Computed values

At the r2SCAN level, La3BiO7 (#63) shows a r2SCAN gap without the coupling of 1.91 eV.